{"compound": "Sr₂NbMoO₆", "space_group": "I4/m", "method": "HSE", "magnetic moment [μB/atom]": 0.0}
{"compound": "Ta₂MoFe₆", "space_group": "R3̄m", "system": "double counting: fixed, bands: pbesol, kelvin: 600", "method": "PBEsol+DMFT at 600 K with a fixed double counting, paramagnetic", "paramagnet's gap by DMFT [eV]": 0.0, "mass enhancement by DMFT": 1.61, "electronic heat capacity coefficient γ by DMFT, per formula unit [mJ/(mol K²)]": 52.2, "paramagnet's largest lasting local moment along one axis by DMFT [μB]": 0.65, "largest instantaneous local moment along one axis by DMFT [μB]": 1.91}
{"compound": "Pd2HfO5", "space_group": "P-1", "method": "r²SCAN", "density [g/cm³]": 8.48, "energy above competing phases [meV/atom]": 87, "cohesive energy [eV/atom]": 5.25}
{"compound": "BaZnSnSe₄", "space_group": "Cc", "method": "r²SCAN", "formation energy [eV/atom]": -1.1}
{"compound": "VMn₂C₂", "space_group": "Cmcm", "method": "r²SCAN", "computed band gap [eV]": 0.0}
{"compound": "La₈CoFe₃Ti₄Si₄N₁₂", "space_group": "P4̄2m", "method": "r²SCAN", "magnetic moment [μB/atom]": 0.0}
{"compound": "Rb2CuPd2S4", "space_group": "Pm", "method": "r2SCAN+rVV10", "density [g/cm³]": 4.47, "cohesive energy [eV/atom]": 3.78}
{"compound": "ordered K₀.₅Li₀.₅O", "space_group": "P2₁/m", "method": "r²SCAN", "magnetic moment [μB/atom]": 0.0}
{"compound": "MnHfN₂", "space_group": "I4₁/amd", "method": "r²SCAN", "magnetic moment [μB/atom]": 1.1}
{"compound": "cesium perchlorate", "space_group": "P4/n", "method": "r²SCAN", "formation energy [eV/atom]": -0.7, "measured": "CsClO4 (orthorhombic, Pnma): formation enthalpy -103.86 kcal/mol (298 K)"}
{"compound": "Ti₃Ru₄Sb₂", "space_group": "R3m", "method": "r²SCAN", "bulk modulus [GPa]": 198}
{"compound": "ZnScNb₂N₅", "space_group": "Cm", "method": "r²SCAN", "formation energy [eV/atom]": -1.1}